Mg4TeS3O16 in P-43m
functional: HSE06+BSE
binding energy E$_b$ of the lowest-energy direct exciton: 3.724 eV
E$_{opt}$ (first bright exciton): 3.090 eV

Zr3GeO8 in I-42m, neutral Ge-on-Zr antisite (4-fold site), 24-atom cell, from the pure elements
functional: HSE06 hybrid DFT
remark: doubtful: it includes the strain energy of another functional's geometry
defect formation energy: 6.2 eV

(100)-oriented YTiNbIr$_2$ surface in No. 119, 6.5 Å film
functional: r2SCAN meta-GGA
average nearest-neighbor distance: 2.602 angstrom
slab thickness d between the centres of the outermost atoms: 4.409 angstrom
min. internuclear distance: 2.384 angstrom

RuPd3Si2Ge2 in Pm
functional: HSE06 hybrid DFT
remark: doubtful: it includes the strain energy of another functional's geometry
formation energy from the elements: -0.6 eV/atom